Simulation summary

- CaFeO<sub>2</sub>Cl [C2/m], Ca<sub>Fe</sub><sup>0</sup>, periodic cell with 30 atoms: HSE06 (remark: not the ground state) calculated occupied-unoccupied gap 0.700 eV, total spin moment m<sub>s</sub> of the cell 24 μB, largest single-site spin moment (m<sub>max</sub>) 4.049 μB
- CrRuFeGe [R3m], V<sub>Cr</sub><sup>0</sup>, periodic cell with 32 atoms: r²SCAN (remark: doubtful) calculated occupied-unoccupied gap 0.000 eV
- cubic BaSi<sub>2</sub>, K<sub>i</sub><sup>0</sup>, periodic cell with 24 atoms: LDA calculated occupied-unoccupied gap 0.000 eV
- ZnS [P3m1], Sn<sub>S</sub> (site 8 of 8), 12.5% Sn doping: r²SCAN calculated occupied-unoccupied gap 0.000 eV
- nevskite (BiSe) [P-3m1]: r2SCAN+D4 calculated occupied-unoccupied gap 0.000 eV
- Zn31CdS20Te12 [P3m1]: LDA calculated occupied-unoccupied gap 0.032 eV
- InGa<sub>2</sub>AsSb<sub>2</sub> [Pm], Se<sub>As</sub> (next to 4 Ga), 1 of 4 replaced: HSE06 calculated occupied-unoccupied gap 0.000 eV
- RbSe [P31m], Bi<sub>Se</sub> (site 2 of 2), 1 of 18 replaced: ωB97X calculated occupied-unoccupied gap 4.985 eV, total spin moment m<sub>s</sub> of the cell 1 μB, largest single-site spin moment (m<sub>max</sub>) 0.375 μB
- Hg<sub>5</sub>SeTe<sub>4</sub> [Cm], Cd<sub>Hg</sub> (site 5 of 5), 1 of 15 replaced: PBEsol calculated occupied-unoccupied gap 0.000 eV
- stannite Cu2ZnGeSe4 [I-42m], Sn substituting for Zn, 1 in 4: LDA calculated occupied-unoccupied gap 0.000 eV
- AsOF [Pna2<sub>1</sub>], Sn<sub>As</sub>, 1 of 8 replaced: GW (G0W0@r2SCAN) calculated occupied-unoccupied gap 2.983 eV
- WO<sub>3</sub> [P-42<sub>1</sub>m], Ge<sub>W</sub>, 1 of 8 replaced: DSH calculated occupied-unoccupied gap 1.099 eV, total spin moment m<sub>s</sub> of the cell 2 μB, largest single-site spin moment (m<sub>max</sub>) 1.369 μB
- Zn<sub>2</sub>Si<sub>3</sub>O<sub>8</sub> [C2/m], V<sub>Zn</sub><sup>0</sup>, periodic cell with 26 atoms: HSE06 calculated occupied-unoccupied gap 0.342 eV, largest single-site spin moment (m<sub>max</sub>) 0.523 μB
- K<sub>6</sub>Cd<sub>6</sub>OCl<sub>17</sub> [C2]: HSE06 calculated occupied-unoccupied gap 2.803 eV, largest single-site spin moment (m<sub>max</sub>) 0.892 μB
- ScTaO4 [P21/c], N substituting for O (next to 1 Sc and 2 Ta), 1 in 24: vdW-DF calculated occupied-unoccupied gap 0.878 eV
- Cd<sub>3</sub>Zn<sub>5</sub>Se<sub>8</sub> [Pmm2], H<sub>i</sub><sup>0</sup>, periodic cell with 32 atoms: RS-DDH calculated occupied-unoccupied gap 0.000 eV
- WGa<sub>4</sub> [Im-3m], Hf<sub>W</sub>, 1 of 5 replaced: LDA calculated occupied-unoccupied gap 0.000 eV
- Mo<sub>2</sub>SSe<sub>2</sub>Te [R3m], As<sub>Se</sub> (site 2 of 2), 1 of 8 replaced: HSE06 calculated occupied-unoccupied gap 0.000 eV
- PbCdSnTe<sub>3</sub> [P1]: HSE06 calculated occupied-unoccupied gap 0.082 eV
- SiSn [P-3m1], P<sub>Si</sub> (next to 4 Sn), 25% P doping: WC calculated occupied-unoccupied gap 0.000 eV
- SnGe2Si4 [R3m], neutral Si vacancy (site 2 of 8), 42-atom cell: HSE06 calculated occupied-unoccupied gap 0.000 eV
- Rb<sub>4</sub>IrO<sub>4</sub> [I4/m], V<sub>O</sub><sup>0</sup>, periodic cell with 36 atoms: HSEsol (remark: not the ground state) calculated occupied-unoccupied gap 0.369 eV, total spin moment m<sub>s</sub> of the cell 8 μB, largest single-site spin moment (m<sub>max</sub>) 1.424 μB
- Sb<sub>2</sub>SeTe<sub>2</sub> [P2<sub>1</sub>/m]: LDA calculated occupied-unoccupied gap 0.000 eV
- PbSnSTe [P1], Bi<sub>Te</sub> (next to 2 Pb and 4 Sn), 1 of 8 replaced: r²SCAN calculated occupied-unoccupied gap 0.000 eV
- MnZn<sub>2</sub>O<sub>3</sub> [Cc], F<sub>O</sub> (site 1 of 3), 1 of 18 replaced: PBEsol (remark: doubtful: it relaxed to a cell whose proportions differ from the given one's by over 8%) calculated occupied-unoccupied gap 0.000 eV
- GdInO3 [P63cm], Ag substituting for In, 1 in 6: HSE06 calculated occupied-unoccupied gap 1.860 eV, total spin moment m<sub>s</sub> of the cell 42 μB, largest single-site spin moment (m<sub>max</sub>) 6.843 μB
- Al<sub>2</sub>B<sub>4</sub>N<sub>5</sub>As [Cm], V<sub>N</sub><sup>0</sup> (site 1 of 5), periodic cell with 24 atoms: HSE06 calculated occupied-unoccupied gap 0.000 eV
- FeAsO<sub>4</sub> [Pmn2<sub>1</sub>], Ge<sub>Fe</sub>, 1 of 4 replaced: vdW-DF2 (remark: not the ground state) calculated occupied-unoccupied gap 0.000 eV
- BaOsTeO6 [P312], neutral Ne interstitial, 27-atom cell: HSE03 calculated occupied-unoccupied gap 0.988 eV, total spin moment m<sub>s</sub> of the cell 6 μB, largest single-site spin moment (m<sub>max</sub>) 1.577 μB
- Cu<sub>3</sub>PSe<sub>4</sub> [Pmn2<sub>1</sub>], Ni<sub>P</sub>, 1 of 4 replaced: r²SCAN calculated occupied-unoccupied gap 0.000 eV
- InGa<sub>5</sub>AlSb<sub>7</sub> [Cm]: MS0 calculated occupied-unoccupied gap 0.182 eV
- Y2Ru3Ge5 [C2/c], Si substituting for Ge (4-fold site), 1 in 20: r²SCAN calculated occupied-unoccupied gap 0.000 eV